Simulation summary

wurtzite silicon carbide, hexagonal wurtzite as starting point
functional: r2SCAN
remark: doubtful: it includes the strain energy of another functional's geometry
energy relative to the R3m structure: 3.98 meV/atom